Simulation summary

Within r²SCAN, Ir3Cd on amorphous ZrO2 (remark: a learned potential made the glass; this method failed a lab check: effective work function on HfO₂) is found to have an EWF of 4.183 eV. Pb3Ir in contact with a-Al2O3 was studied in r²SCAN (remark: a learned potential made the glass; this method failed a lab check: effective work function on HfO₂), where its EWF equals 4.076 eV.